Computed values

vdW-DF3-opt1 predicts that Cd₂YSnN (space group P4/mmm) has a calculated band gap of 0.00 eV.

LDA gives CsLiCdO₂ (space group C2/m) a calculated band gap of 1.45 eV.

HSE06 gives AgCu₂PS₄ (space group Pmn2₁) (+1.6% uniaxial strain along [010]) a calculated band gap of 2.45 eV.

optB88-vdW predicts that Zr₃Nb₃Ir₂ (space group Pmm2) (on the lattice of Ti3Nb3Ir2) has a calculated band gap of 0.00 eV.